We ran r2SCAN on HSE06 geometries on substitutional manganese in cubic diamond (carbon) (charge 0, spin 1/2, about D2d symmetry, nucleus: C with 3 C at 1.51 Å and 1 Mn at 1.76 Å, 1.76 Å from the atom with the most spin, mean of 4 alike) (remark: in a test radical the isotropic part was over 25% off the all-electron value) and found that its isotropic HFCC for ¹³C is -20.4 MHz and its ¹³C anisotropic hyperfine parameter b (A∥ = a + 2b) is -0.84 MHz.
When silicon-site gold in 3C-silicon carbide in F4̄3m (3C polytype, charge -2, spin 1/2, about Cs symmetry, nucleus: C with 3 Si at 1.82 to 1.84 Å and 1 Au at 2.14 Å, with the most spin) is calculated with HSE, the isotropic HFCC for ¹³C is 38.7 MHz, the ¹³C anisotropic hyperfine parameter b (A∥ = a + 2b) is 29.3 MHz, the ∫(ρ↑ − ρ↓) dV over the atom's Voronoi cell is 0.306 electrons, the site-projected net spin of s character (PAW sphere) is 0.011 electrons and the p-projected spin magnetization within the atom's PAW sphere is 0.164 electrons.